First-principles data

Task: estimate the rev-vdW-DF2 result for In4BiAs2 in P1 (using the Sn4BiAs2 cell parameters).
Answer: density of electronic states g(E) within roughly 0.4 eV on either side of the Fermi level 0.383 states/eV per atom